Calculated properties

Q: What does the study of a defect (r2SCAN+rVV10, against HSE06's band edges) give for a Co interstitial defect in ordered Mg$_{0.5}$Cd$_{0.5}$GeAs$_{2}$ [I$\bar{4}$, no. 82]?
A: The defect formation energy at mid-gap under the most favorable growth conditions is 2.78 eV and the energy to form the interstitial from its elemental reservoir at a mid-gap Fermi level is 1.76 eV.

Q: What does the study of a defect (r2SCAN, against HSE06's band edges) give for a Sc dopant on a Cu site in Cu$_{2}$HgGeTeS$_{3}$ [Cm, no. 8]?
A: The defect formation energy at mid-gap under the most favorable growth conditions is 1.57 eV.

Q: What does the study of a defect (r2SCAN+rVV10, against HSE06's band edges, with one trapped carrier's self-interaction removed) give for a F interstitial defect in zincblende magnesium telluride?
A: The defect formation energy at mid-gap under the most favorable growth conditions is 0.76 eV and the energy to form the interstitial from its elemental reservoir at a mid-gap Fermi level is -4.07 eV.

Task: estimate the the study of a defect (r2SCAN, against HSE06's band edges) result for Cr on Si's site in diamond cubic Si [Fd-3m].
Answer: defect formation energy at mid-gap under the most favorable growth conditions 3.16 eV

Q: What does the study of a defect (r2SCAN, against HSE06's band edges) give for interstitial Zn in BiTaO4 [Pnna]?
A: The defect formation energy at mid-gap under the most favorable growth conditions is 0.66 eV and the energy to form the interstitial from its elemental reservoir at a mid-gap Fermi level is -0.20 eV.

Q: What does the study of a defect (r2SCAN, against HSE06's band edges) give for a Mn interstitial defect in PtGe$_{64}$ [R$\bar{3}$m, no. 166]?
A: The defect formation energy at mid-gap under the most favorable growth conditions is 2.09 eV and the energy to form the interstitial from its elemental reservoir at a mid-gap Fermi level is 1.59 eV.

Task: estimate the the study of a defect (r2SCAN, against HSE06's band edges) result for a N interstitial defect in ZrSi$_{2}$O$_{6}$ [C2/c, no. 15].
Answer: defect formation energy at mid-gap under the most favorable growth conditions 5.18 eV and energy to form the interstitial from its elemental reservoir at a mid-gap Fermi level 4.15 eV

Task: estimate the the study of a defect (r2SCAN, against HSE06's band edges) result for V on Pt's site in PtN2 [Pa-3].
Answer: defect formation energy at mid-gap under the most favorable growth conditions 0.86 eV

Task: estimate the the study of a defect (r2SCAN, against HSE06's band edges) result for an I interstitial defect in CuHg$_{2}$AlSe$_{4}$ [I$\bar{4}$, no. 82].
Answer: defect formation energy at mid-gap under the most favorable growth conditions 2.76 eV and energy to form the interstitial from its elemental reservoir at a mid-gap Fermi level 1.70 eV

Task: estimate the the study of a defect (r2SCAN+rVV10, against HSE06's band edges) result for a H interstitial defect in ordered InAs$_{0.5}$P$_{0.5}$ [P$\bar{4}$m2, no. 115].
Answer: defect formation energy at mid-gap under the most favorable growth conditions 1.36 eV

Q: What does the study of a defect (r2SCAN, against HSE06's band edges, with one trapped carrier's self-interaction removed) give for a Li interstitial defect in Ag$_{4}$CdGe$_{2}$S$_{7}$ [Cc, no. 9]?
A: The defect formation energy at mid-gap under the most favorable growth conditions is 0.59 eV and the energy to form the interstitial from its elemental reservoir at a mid-gap Fermi level is -1.63 eV.

Q: What does the study of a defect (r2SCAN, against HSE06's band edges) give for a Se interstitial defect in ordered In$_{0.5}$Ga$_{1.5}$O$_{3}$ [P$\bar{1}$, no. 2]?
A: The defect formation energy at mid-gap under the most favorable growth conditions is 3.96 eV and the energy to form the interstitial from its elemental reservoir at a mid-gap Fermi level is 3.96 eV.

Q: What does the study of a defect (r2SCAN, against HSE06's band edges) give for a Zn dopant on an Al site in ordered AgAlSe$_{0.5}$S$_{1.5}$ [C2, no. 5]?
A: The defect formation energy at mid-gap under the most favorable growth conditions is 0.40 eV.

Q: What does the study of a defect (r2SCAN, against HSE06's band edges) give for Sb on Si's site in CdZnSi2As4 [I-4]?
A: The defect formation energy at mid-gap under the most favorable growth conditions is 0.86 eV and the mid-gap defect formation energy minimised over sites and allowed chemical potentials is 0.86 eV.

Task: estimate the the study of a defect (r2SCAN+rVV10, against HSE06's band edges) result for Cd on In's site in In6SnBr8 [R-3].
Answer: defect formation energy at mid-gap under the most favorable growth conditions 0.77 eV

Task: estimate the the study of a defect (r2SCAN, against HSE06's band edges) result for a Mo dopant on a Pa site in Li$_{3}$PaS$_{4}$ [P2/c, no. 13].
Answer: defect formation energy at mid-gap under the most favorable growth conditions 1.30 eV